First-principles data

CdHg3STe3 (Amm2), As substituting for S, 1 in 4
functional: r2SCAN+SOC
remark: doubtful: it includes the strain energy of another functional's geometry
substitution energy: 0.95 eV

In4NPAs2 (Pmm2), substitutional antimony impurity at the phosphorus site (SbP), on 1 of 4 sublattice sites
functional: DFT (PBEsol)
substitution energy: 0.40 eV

Li2CoSnS4 (Pc), Fe substituting for Co, 1 in 4
functional: DFT (PBEsol)
substitution energy: -0.24 eV

Cu2CdGeSe2Te2 (C2), substitutional iron impurity at the germanium site (FeGe), on 1 of 4 sublattice sites
functional: r2SCAN meta-GGA
substitution energy: 0.27 eV

D0c Pt3Al, substitutional cobalt impurity at the aluminum site (CoAl), on 1 of 8 sublattice sites
functional: N12
remark: doubtful: it includes the strain energy of another functional's geometry
substitution energy: 3.17 eV

B₅N₃P₂ (Imm2), Zn replacing B (next to 4 N), 1-in-35 replacement
functional: HSE06 hybrid DFT
remark: doubtful: it includes the strain energy of another functional's geometry
substitution energy: 1.35 eV

germanium-III, rhodium on a lattice site (RhGe) (site 2 of 2), on 1 of 24 sublattice sites
functional: r2SCAN meta-GGA
remark: doubtful: it includes the strain energy of another functional's geometry
substitution energy: 1.23 eV

Ba2Ir3AgSn4 (C222), substitutional bismuth impurity at the tin site (BiSn) (site 1 of 3), on 1 of 12 sublattice sites
functional: DFT (PBEsol)
substitution energy: 0.53 eV